Calculated properties

crystal & space group & functional & r2SCAN-calculated gap including spin-orbit effects [eV] \\
\hline
C14H16CdN2O6S & C2/c & r2SCAN + spin-orbit coupling & 2.85 \\